Relaxed structures from a DFT study of Ru(CO)5 adsorbed on Al-terminated RuAl(100) precovered with 22.3 Ru per nm²

They can include metastable forms and reference structures, such as a clean host or a free molecule. Learned potentials proposed many of the starting structures, and made any amorphous part.

A slab (Al72C5O5Ru91, net moment 3 μB), relaxed in rev-vdW-DF2 with the first 72 atoms held:
173
Lattice="12.6974 0 0 0 12.6974 0 0 0 30" pbc="T T F"
Al 0 0 6
Al 4.233 0 6
Al 8.465 0 6
Al 2.116 2.116 6
Al 6.349 2.116 6
Al 10.581 2.116 6
Al 0 4.233 6
Al 4.233 4.233 6
Al 8.465 4.233 6
Al 2.116 6.349 6
Al 6.349 6.349 6
Al 10.581 6.349 6
Al 0 8.465 6
Al 4.233 8.465 6
Al 8.465 8.465 6
Al 2.116 10.581 6
Al 6.349 10.581 6
Al 10.581 10.581 6
Ru 2.116 0 7.496
Ru 6.349 0 7.496
Ru 10.581 0 7.496
Ru 0 2.116 7.496
Ru 4.233 2.116 7.496
Ru 8.465 2.116 7.496
Ru 2.116 4.233 7.496
Ru 6.349 4.233 7.496
Ru 10.581 4.233 7.496
Ru 0 6.349 7.496
Ru 4.233 6.349 7.496
Ru 8.465 6.349 7.496
Ru 2.116 8.465 7.496
Ru 6.349 8.465 7.496
Ru 10.581 8.465 7.496
Ru 0 10.581 7.496
Ru 4.233 10.581 7.496
Ru 8.465 10.581 7.496
Al 0 0 8.993
Al 4.233 0 8.993
Al 8.465 0 8.993
Al 2.116 2.116 8.993
Al 6.349 2.116 8.993
Al 10.581 2.116 8.993
Al 0 4.233 8.993
Al 4.233 4.233 8.993
Al 8.465 4.233 8.993
Al 2.116 6.349 8.993
Al 6.349 6.349 8.993
Al 10.581 6.349 8.993
Al 0 8.465 8.993
Al 4.233 8.465 8.993
Al 8.465 8.465 8.993
Al 2.116 10.581 8.993
Al 6.349 10.581 8.993
Al 10.581 10.581 8.993
Ru 2.116 0 10.489
Ru 6.349 0 10.489
Ru 10.581 0 10.489
Ru 0 2.116 10.489
Ru 4.233 2.116 10.489
Ru 8.465 2.116 10.489
Ru 2.116 4.233 10.489
Ru 6.349 4.233 10.489
Ru 10.581 4.233 10.489
Ru 0 6.349 10.489
Ru 4.233 6.349 10.489
Ru 8.465 6.349 10.489
Ru 2.116 8.465 10.489
Ru 6.349 8.465 10.489
Ru 10.581 8.465 10.489
Ru 0 10.581 10.489
Ru 4.233 10.581 10.489
Ru 8.465 10.581 10.489
Al 6.372 2.144 11.943
Al 0.02 4.204 11.945
Al 4.21 0.017 11.95
Al 2.119 2.112 11.96
Al 10.613 2.072 11.959
Al 8.473 4.236 11.955
Al 4.256 4.271 11.958
Al 10.562 6.33 11.953
Al 2.134 6.37 11.952
Al 6.353 6.368 11.979
Al 8.439 8.449 11.979
Al 4.225 8.485 11.968
Al 12.679 8.478 11.962
Al 2.083 10.599 11.971
Al 6.33 10.567 11.959
Al 10.573 10.565 11.98
Al 8.487 12.676 11.954
Al 12.692 12.682 11.985
Ru 6.343 0.019 13.406
Ru 8.525 2.091 13.446
Ru 4.269 2.173 13.439
Ru 10.62 4.163 13.449
Ru -0.001 6.326 13.417
Ru 2.096 0.004 13.523
Ru 0.03 2.079 13.522
Ru 2.148 4.257 13.452
Ru 6.392 4.275 13.499
Ru 8.459 6.33 13.532
Ru 4.246 6.411 13.509
Ru 10.538 8.411 13.493
Ru 2.084 8.513 13.488
Ru 6.312 8.48 13.54
Ru 8.426 10.548 13.492
Ru 4.169 10.625 13.483
Ru 10.594 12.646 13.542
Ru 12.667 10.571 13.552
Al 4.25 0.089 14.828
Al 6.422 2.123 14.796
Al 2.205 2.167 14.844
Al 0.026 4.218 14.834
Al 10.625 6.222 14.834
Al 2.092 6.4 14.814
Al 12.645 8.386 14.841
Al 6.249 10.661 14.837
Al 8.426 12.686 14.832
Al 8.579 4.154 14.858
Al 4.299 4.328 14.884
Al 4.129 8.588 14.921
Al 10.479 10.452 14.909
Al 10.658 2.041 14.953
Al 6.348 6.398 14.985
Al 8.413 8.43 14.961
Al 2.068 10.619 15.006
Al 0.002 12.663 15.003
Ru 4.387 2.231 16.409
Ru 2.131 4.356 16.403
Ru 6.338 0.097 16.464
Ru 8.531 2.032 16.494
Ru 6.61 4.118 16.48
Ru 0.043 6.236 16.534
Ru 8.172 10.703 16.508
Ru 2.36 0.311 16.646
Ru 0.313 2.268 16.605
Ru 10.742 4.132 16.63
Ru 8.731 6.02 16.633
Ru 4.035 6.612 16.577
Ru 10.652 8.089 16.56
Ru 1.844 8.299 16.606
Ru 6.062 8.789 16.627
Ru 12.411 10.255 16.623
Ru 4.272 10.942 16.619
Ru 10.346 12.41 16.587
Ru 6.403 6.431 17.516
Ru 8.32 8.325 17.527
Ru 0.021 12.63 17.523
Ru 1.958 10.679 17.582
Ru 10.799 1.856 17.719
Ru 4.31 4.421 17.781
Ru 3.906 8.806 17.918
Ru 10.246 10.224 17.89
Ru 6.5 2.18 18.017
Ru 2.467 2.51 18.105
Ru 0.203 4.261 18.121
Ru 8.259 12.656 18.121
Ru 4.382 0.359 18.191
Ru 8.594 3.967 18.155
Ru 10.779 6.112 18.176
Ru 2.053 6.212 18.165
Ru 12.534 8.174 18.184
Ru 6.3 10.941 18.187
C 3.195 4.012 19.487
C 6.607 3.064 19.795
C 7.307 11.892 19.765
Ru 4.649 2.655 19.935
O 2.463 4.951 19.934
O 7.576 3.74 20.148
C 4.194 0.687 20.23
O 7.302 11.914 20.941
O 3.915 12.611 21.075
C 4.571 3.094 21.776
O 4.547 3.37 22.895

A slab (Al72C5O5Ru91, net moment 3.7 μB), relaxed in rev-vdW-DF2 with the first 72 atoms held:
173
Lattice="12.6974 0 0 0 12.6974 0 0 0 30" pbc="T T F"
Al 0 0 6
Al 4.233 0 6
Al 8.465 0 6
Al 2.116 2.116 6
Al 6.349 2.116 6
Al 10.581 2.116 6
Al 0 4.233 6
Al 4.233 4.233 6
Al 8.465 4.233 6
Al 2.116 6.349 6
Al 6.349 6.349 6
Al 10.581 6.349 6
Al 0 8.465 6
Al 4.233 8.465 6
Al 8.465 8.465 6
Al 2.116 10.581 6
Al 6.349 10.581 6
Al 10.581 10.581 6
Ru 2.116 0 7.496
Ru 6.349 0 7.496
Ru 10.581 0 7.496
Ru 0 2.116 7.496
Ru 4.233 2.116 7.496
Ru 8.465 2.116 7.496
Ru 2.116 4.233 7.496
Ru 6.349 4.233 7.496
Ru 10.581 4.233 7.496
Ru 0 6.349 7.496
Ru 4.233 6.349 7.496
Ru 8.465 6.349 7.496
Ru 2.116 8.465 7.496
Ru 6.349 8.465 7.496
Ru 10.581 8.465 7.496
Ru 0 10.581 7.496
Ru 4.233 10.581 7.496
Ru 8.465 10.581 7.496
Al 0 0 8.993
Al 4.233 0 8.993
Al 8.465 0 8.993
Al 2.116 2.116 8.993
Al 6.349 2.116 8.993
Al 10.581 2.116 8.993
Al 0 4.233 8.993
Al 4.233 4.233 8.993
Al 8.465 4.233 8.993
Al 2.116 6.349 8.993
Al 6.349 6.349 8.993
Al 10.581 6.349 8.993
Al 0 8.465 8.993
Al 4.233 8.465 8.993
Al 8.465 8.465 8.993
Al 2.116 10.581 8.993
Al 6.349 10.581 8.993
Al 10.581 10.581 8.993
Ru 2.116 0 10.489
Ru 6.349 0 10.489
Ru 10.581 0 10.489
Ru 0 2.116 10.489
Ru 4.233 2.116 10.489
Ru 8.465 2.116 10.489
Ru 2.116 4.233 10.489
Ru 6.349 4.233 10.489
Ru 10.581 4.233 10.489
Ru 0 6.349 10.489
Ru 4.233 6.349 10.489
Ru 8.465 6.349 10.489
Ru 2.116 8.465 10.489
Ru 6.349 8.465 10.489
Ru 10.581 8.465 10.489
Ru 0 10.581 10.489
Ru 4.233 10.581 10.489
Ru 8.465 10.581 10.489
Al 0.022 4.211 11.95
Al 10.559 6.326 11.95
Al 2.138 6.371 11.95
Al 12.675 8.487 11.95
Al 0 0 11.987
Al 4.209 0.022 11.951
Al 2.125 2.123 11.966
Al 6.371 2.14 11.951
Al 10.614 2.083 11.967
Al 8.472 4.224 11.966
Al 4.266 4.265 11.967
Al 6.349 6.349 11.987
Al 8.431 8.433 11.967
Al 4.226 8.474 11.967
Al 2.084 10.615 11.967
Al 6.327 10.558 11.951
Al 10.572 10.574 11.967
Al 8.488 12.675 11.951
Ru 6.349 0 13.402
Ru 0 6.349 13.405
Ru 2.105 0.04 13.534
Ru 0.041 2.103 13.531
Ru 8.521 2.073 13.464
Ru 4.276 2.173 13.464
Ru 6.389 4.244 13.534
Ru 10.623 4.176 13.464
Ru 2.173 4.275 13.464
Ru 8.452 6.308 13.532
Ru 4.245 6.39 13.532
Ru 10.524 8.423 13.464
Ru 2.074 8.521 13.464
Ru 6.309 8.454 13.534
Ru 8.422 10.525 13.465
Ru 4.176 10.624 13.465
Ru 12.656 10.594 13.532
Ru 10.592 12.657 13.534
Al 4.275 0.079 14.824
Al 6.427 2.075 14.824
Al 0.076 4.265 14.818
Al 10.614 6.273 14.817
Al 2.083 6.424 14.818
Al 12.622 8.431 14.818
Al 6.27 10.624 14.824
Al 8.423 12.62 14.824
Al 2.229 2.234 14.884
Al 8.583 4.12 14.884
Al 4.114 8.578 14.885
Al 10.468 10.463 14.885
Al 0 0 14.993
Al 10.648 2.055 14.95
Al 4.293 4.3 14.95
Al 6.349 6.349 14.993
Al 8.404 8.399 14.95
Al 2.05 10.642 14.95
Ru 6.349 0.001 16.494
Ru 8.463 1.864 16.51
Ru 4.485 2.115 16.51
Ru 10.847 4.244 16.543
Ru 2.104 4.497 16.543
Ru 0 6.348 16.479
Ru 10.594 8.198 16.543
Ru 1.85 8.451 16.543
Ru 8.21 10.585 16.511
Ru 4.236 10.836 16.511
Ru 2.349 0.323 16.588
Ru 0.325 2.372 16.621
Ru 6.672 4.001 16.588
Ru 8.721 6.024 16.621
Ru 3.977 6.673 16.621
Ru 6.026 8.698 16.589
Ru 12.373 10.325 16.621
Ru 10.349 12.374 16.589
Ru 0.001 0 17.499
Ru 6.349 6.35 17.499
Ru 10.777 1.926 17.592
Ru 4.423 4.428 17.592
Ru 8.276 8.27 17.59
Ru 1.922 10.77 17.591
Ru 2.442 2.438 18.029
Ru 8.787 3.907 18.028
Ru 3.91 8.792 18.027
Ru 10.255 10.258 18.026
Ru 4.358 0.199 18.146
Ru 6.546 1.992 18.145
Ru 6.152 10.709 18.147
Ru 8.339 12.502 18.146
Ru 0.18 4.43 18.152
Ru 10.78 6.167 18.152
Ru 1.918 6.528 18.152
Ru 12.517 8.265 18.152
Ru 6.348 0.003 20.129
C 4.307 0.417 20.191
C 6.763 2.046 20.189
C 5.936 10.659 20.192
C 8.391 12.288 20.191
O 3.438 0.682 20.942
O 7.029 2.914 20.94
O 5.671 9.79 20.943
O 9.26 12.025 20.942
C 6.351 0.009 22.045
O 6.354 0.016 23.191

A slab (Al72C5O5Ru91, net moment 2.7 μB), relaxed in rev-vdW-DF2 with the first 72 atoms held:
173
Lattice="12.6974 0 0 0 12.6974 0 0 0 30" pbc="T T F"
Al 0 0 6
Al 4.233 0 6
Al 8.465 0 6
Al 2.116 2.116 6
Al 6.349 2.116 6
Al 10.581 2.116 6
Al 0 4.233 6
Al 4.233 4.233 6
Al 8.465 4.233 6
Al 2.116 6.349 6
Al 6.349 6.349 6
Al 10.581 6.349 6
Al 0 8.465 6
Al 4.233 8.465 6
Al 8.465 8.465 6
Al 2.116 10.581 6
Al 6.349 10.581 6
Al 10.581 10.581 6
Ru 2.116 0 7.496
Ru 6.349 0 7.496
Ru 10.581 0 7.496
Ru 0 2.116 7.496
Ru 4.233 2.116 7.496
Ru 8.465 2.116 7.496
Ru 2.116 4.233 7.496
Ru 6.349 4.233 7.496
Ru 10.581 4.233 7.496
Ru 0 6.349 7.496
Ru 4.233 6.349 7.496
Ru 8.465 6.349 7.496
Ru 2.116 8.465 7.496
Ru 6.349 8.465 7.496
Ru 10.581 8.465 7.496
Ru 0 10.581 7.496
Ru 4.233 10.581 7.496
Ru 8.465 10.581 7.496
Al 0 0 8.993
Al 4.233 0 8.993
Al 8.465 0 8.993
Al 2.116 2.116 8.993
Al 6.349 2.116 8.993
Al 10.581 2.116 8.993
Al 0 4.233 8.993
Al 4.233 4.233 8.993
Al 8.465 4.233 8.993
Al 2.116 6.349 8.993
Al 6.349 6.349 8.993
Al 10.581 6.349 8.993
Al 0 8.465 8.993
Al 4.233 8.465 8.993
Al 8.465 8.465 8.993
Al 2.116 10.581 8.993
Al 6.349 10.581 8.993
Al 10.581 10.581 8.993
Ru 2.116 0 10.489
Ru 6.349 0 10.489
Ru 10.581 0 10.489
Ru 0 2.116 10.489
Ru 4.233 2.116 10.489
Ru 8.465 2.116 10.489
Ru 2.116 4.233 10.489
Ru 6.349 4.233 10.489
Ru 10.581 4.233 10.489
Ru 0 6.349 10.489
Ru 4.233 6.349 10.489
Ru 8.465 6.349 10.489
Ru 2.116 8.465 10.489
Ru 6.349 8.465 10.489
Ru 10.581 8.465 10.489
Ru 0 10.581 10.489
Ru 4.233 10.581 10.489
Ru 8.465 10.581 10.489
Al 4.208 0.022 11.949
Al 6.373 2.148 11.948
Al 0.024 4.21 11.944
Al 2.125 2.119 11.959
Al 10.611 2.073 11.96
Al 8.47 4.232 11.963
Al 4.264 4.274 11.964
Al 10.562 6.327 11.953
Al 2.134 6.371 11.953
Al 6.347 6.358 11.984
Al 8.435 8.443 11.972
Al 4.225 8.48 11.967
Al 12.677 8.476 11.96
Al 2.083 10.602 11.972
Al 6.331 10.561 11.954
Al 10.572 10.568 11.973
Al 8.492 12.675 11.952
Al 12.693 12.685 11.984
Ru 6.349 0.012 13.391
Ru 10.629 4.167 13.45
Ru -0.001 6.323 13.422
Ru 2.097 0.027 13.525
Ru 0.037 2.093 13.512
Ru 8.529 2.084 13.456
Ru 4.27 2.187 13.451
Ru 2.161 4.268 13.456
Ru 6.389 4.269 13.529
Ru 8.449 6.331 13.531
Ru 4.242 6.412 13.531
Ru 10.522 8.412 13.482
Ru 2.081 8.502 13.484
Ru 6.315 8.466 13.538
Ru 8.426 10.532 13.482
Ru 4.179 10.621 13.466
Ru 12.657 10.576 13.537
Ru 10.595 12.647 13.543
Al 4.266 0.084 14.801
Al 6.42 2.106 14.801
Al 0.059 4.218 14.847
Al 10.602 6.239 14.825
Al 2.089 6.379 14.839
Al 12.62 8.399 14.817
Al 6.271 10.636 14.828
Al 8.42 12.644 14.822
Al 10.683 2.048 14.947
Al 2.193 2.22 14.858
Al 8.596 4.159 14.856
Al 4.28 4.348 14.925
Al 4.13 8.592 14.917
Al 10.468 10.444 14.904
Al 6.346 6.391 15.005
Al 8.401 8.425 14.989
Al 2.062 10.624 14.951
Al 0.004 12.683 14.993
Ru 6.332 0.055 16.42
Ru 8.524 1.981 16.441
Ru 4.382 2.207 16.421
Ru 6.663 4.087 16.513
Ru 12.694 6.268 16.478
Ru 1.827 8.381 16.541
Ru 4.272 10.881 16.524
Ru 2.325 0.315 16.557
Ru 10.767 4.169 16.595
Ru 2.134 4.374 16.575
Ru 3.989 6.662 16.631
Ru 10.626 8.116 16.57
Ru 12.385 10.268 16.615
Ru 8.168 10.674 16.55
Ru 10.361 12.398 16.558
Ru 0.337 2.325 16.673
Ru 8.729 6.001 16.665
Ru 6.044 8.774 16.653
Ru 6.368 6.398 17.524
Ru 1.938 10.728 17.541
Ru 0.011 12.638 17.503
Ru 4.449 4.447 17.637
Ru 8.309 8.311 17.577
Ru 10.776 1.883 17.674
Ru 10.231 10.233 17.922
Ru 4.344 0.308 18.039
Ru 6.549 2.096 17.989
Ru 3.877 8.821 17.982
Ru 8.665 3.866 18.144
Ru 1.915 6.442 18.14
Ru 2.505 2.339 18.152
Ru 0.152 4.384 18.169
Ru 10.812 6.123 18.191
Ru 12.551 8.176 18.17
Ru 6.193 10.888 18.222
Ru 8.355 12.676 18.184
C 9.381 12.377 19.741
C 7.394 2.026 19.792
C 4.312 1.157 19.862
Ru 6.142 0.464 20.107
O 3.413 1.932 20.189
O 8.223 2.855 20.164
C 6.202 11.095 20.281
O 9.935 12.229 20.753
O 6.259 10.236 21.087
C 6.281 0.627 21.996
O 6.333 0.761 23.139

A slab (Al72C5O5Ru91, net moment 2.7 μB), relaxed in rev-vdW-DF2 with the first 72 atoms held:
173
Lattice="12.6974 0 0 0 12.6974 0 0 0 30" pbc="T T F"
Al 0 0 6
Al 4.233 0 6
Al 8.465 0 6
Al 2.116 2.116 6
Al 6.349 2.116 6
Al 10.581 2.116 6
Al 0 4.233 6
Al 4.233 4.233 6
Al 8.465 4.233 6
Al 2.116 6.349 6
Al 6.349 6.349 6
Al 10.581 6.349 6
Al 0 8.465 6
Al 4.233 8.465 6
Al 8.465 8.465 6
Al 2.116 10.581 6
Al 6.349 10.581 6
Al 10.581 10.581 6
Ru 2.116 0 7.496
Ru 6.349 0 7.496
Ru 10.581 0 7.496
Ru 0 2.116 7.496
Ru 4.233 2.116 7.496
Ru 8.465 2.116 7.496
Ru 2.116 4.233 7.496
Ru 6.349 4.233 7.496
Ru 10.581 4.233 7.496
Ru 0 6.349 7.496
Ru 4.233 6.349 7.496
Ru 8.465 6.349 7.496
Ru 2.116 8.465 7.496
Ru 6.349 8.465 7.496
Ru 10.581 8.465 7.496
Ru 0 10.581 7.496
Ru 4.233 10.581 7.496
Ru 8.465 10.581 7.496
Al 0 0 8.993
Al 4.233 0 8.993
Al 8.465 0 8.993
Al 2.116 2.116 8.993
Al 6.349 2.116 8.993
Al 10.581 2.116 8.993
Al 0 4.233 8.993
Al 4.233 4.233 8.993
Al 8.465 4.233 8.993
Al 2.116 6.349 8.993
Al 6.349 6.349 8.993
Al 10.581 6.349 8.993
Al 0 8.465 8.993
Al 4.233 8.465 8.993
Al 8.465 8.465 8.993
Al 2.116 10.581 8.993
Al 6.349 10.581 8.993
Al 10.581 10.581 8.993
Ru 2.116 0 10.489
Ru 6.349 0 10.489
Ru 10.581 0 10.489
Ru 0 2.116 10.489
Ru 4.233 2.116 10.489
Ru 8.465 2.116 10.489
Ru 2.116 4.233 10.489
Ru 6.349 4.233 10.489
Ru 10.581 4.233 10.489
Ru 0 6.349 10.489
Ru 4.233 6.349 10.489
Ru 8.465 6.349 10.489
Ru 2.116 8.465 10.489
Ru 6.349 8.465 10.489
Ru 10.581 8.465 10.489
Ru 0 10.581 10.489
Ru 4.233 10.581 10.489
Ru 8.465 10.581 10.489
Al 4.21 0.024 11.944
Al 0.022 4.207 11.948
Al 2.148 6.373 11.948
Al 2.118 2.125 11.959
Al 6.371 2.134 11.953
Al 10.601 2.082 11.972
Al 8.479 4.225 11.967
Al 4.274 4.264 11.964
Al 6.357 6.347 11.984
Al 10.561 6.331 11.954
Al 8.443 8.435 11.972
Al 4.232 8.47 11.963
Al 12.675 8.492 11.952
Al 2.073 10.611 11.96
Al 6.327 10.562 11.953
Al 10.568 10.572 11.973
Al 8.475 12.677 11.96
Al 12.685 12.693 11.984
Ru 6.323 -0.001 13.422
Ru 0.012 6.349 13.391
Ru 4.167 10.629 13.45
Ru 2.092 0.037 13.512
Ru 0.027 2.097 13.524
Ru 8.502 2.081 13.483
Ru 4.267 2.161 13.456
Ru 6.411 4.242 13.531
Ru 10.62 4.178 13.466
Ru 2.187 4.27 13.451
Ru 8.465 6.315 13.538
Ru 4.269 6.389 13.529
Ru 6.33 8.449 13.531
Ru 10.532 8.426 13.483
Ru 2.084 8.529 13.456
Ru 8.412 10.522 13.482
Ru 12.647 10.595 13.543
Ru 10.575 12.657 13.537
Al 4.216 0.059 14.846
Al 6.378 2.089 14.839
Al 0.084 4.266 14.801
Al 10.636 6.27 14.826
Al 2.105 6.42 14.802
Al 12.644 8.419 14.821
Al 6.239 10.602 14.826
Al 8.398 12.62 14.818
Al 2.22 2.194 14.858
Al 8.591 4.13 14.917
Al 4.348 4.28 14.926
Al 4.158 8.596 14.856
Al 10.444 10.468 14.904
Al 2.047 10.683 14.947
Al 12.682 0.005 14.993
Al 10.623 2.061 14.951
Al 6.39 6.347 15.005
Al 8.424 8.402 14.989
Ru 2.207 4.382 16.422
Ru 0.054 6.331 16.419
Ru 1.98 8.525 16.442
Ru 8.38 1.828 16.541
Ru 10.881 4.272 16.524
Ru 4.086 6.664 16.514
Ru 10.674 8.167 16.547
Ru 6.266 12.695 16.477
Ru 4.372 2.135 16.574
Ru 0.314 2.325 16.558
Ru 6.662 3.99 16.631
Ru 12.399 10.36 16.556
Ru 8.115 10.627 16.572
Ru 4.167 10.767 16.595
Ru 10.266 12.385 16.616
Ru 2.323 0.338 16.673
Ru 8.773 6.043 16.651
Ru 5.999 8.73 16.666
Ru 12.636 0.011 17.503
Ru 10.727 1.938 17.541
Ru 6.397 6.369 17.524
Ru 4.448 4.45 17.638
Ru 8.311 8.309 17.576
Ru 1.882 10.777 17.675
Ru 10.235 10.228 17.918
Ru 8.821 3.878 17.981
Ru 0.307 4.345 18.04
Ru 2.094 6.55 17.988
Ru 6.439 1.916 18.14
Ru 3.864 8.666 18.145
Ru 4.382 0.153 18.169
Ru 2.338 2.505 18.154
Ru 10.886 6.193 18.22
Ru 12.671 8.354 18.183
Ru 6.121 10.813 18.191
Ru 8.172 12.553 18.172
C 12.341 9.369 19.741
C 2.021 7.397 19.79
C 1.154 4.316 19.865
Ru 0.459 6.145 20.105
O 1.929 3.417 20.192
O 2.849 8.227 20.163
C 11.091 6.202 20.28
O 12.179 9.915 20.756
O 10.23 6.258 21.085
C 0.619 6.298 21.993
O 0.748 6.362 23.136
